Q: What does r2SCAN+D3(BJ)-ATM give for a 2D slab of TaZr2Se5Te in Cm (1 monolayer)?
A: The electronic density of states near the Fermi level (within about 0.2 eV) is 0.359 states/eV per atom.

Task: estimate the SevenNet-l3i5 (machine-learned potential) result for NaSrBO3 in C2/m.
Answer: formation energy from the elements -2.54 eV/atom

Q: What does DFT (PBEsol) give for a (0001) slab of rhombohedral nickel subsulfide (slab thickness = 4.7 Å)?
A: The E_surf is 1.54 J/m^2.

Task: estimate the r2SCAN+rVV10 result for a neutral F vacancy (2-fold site) in Ag3CuF8 in R-3m (24-atom cell).
Answer: total spin moment ms of the cell 0.926 μB and maximum site-projected spin moment 1.074 μB

Q: What does HISS give for Cu4Pt3Co in P-1?
A: The net magnetization is 0.30 Bohr magnetons per atom.

Q: What does DD-RSH-CAM give for BeNaSb in P4/nmm?
A: The theoretical band gap is 0.98 eV.

Task: estimate the r2SCAN-L result for Cd substituting for Sn in ZrIrSn in P-62c (1 in 12) (remark: doubtful: it includes the strain energy of another functional's geometry).
Answer: substitutional energy 0.85 eV

Task: estimate the DFT (PBEsol) result for Lu3Te2SeH3 in R32.
Answer: volume 16.8 A^3/atom

Q: What does vdW-DF3-opt2 give for a (100) slab of ordered Ga0.2Al0.8As0.2Sb0.8 in Imm2 (slab thickness = 8.6 Å)?
A: The conduction band minimum below the vacuum level is 4.23 eV.

Q: What does HISS give for a (100) slab of B11 AuTi (slab thickness = 5.0 Å)?
A: The theoretical band gap is 0.00 eV.

Task: estimate the DFT (r2SCAN) result for the (110) surface of Ca3Mg4Sc in P4/mmm (8.0 Å film).
Answer: avg. NN distance rNN 3.234 Å, distance between the top and bottom atomic planes of the slab 5.809 Å and smallest interatomic separation 2.973 Å

Q: What does HISS give for a (10-10) slab of AlGa5N3As3 in P31m (slab thickness = 5.3 Å)?
A: The theoretical band gap is 1.84 eV.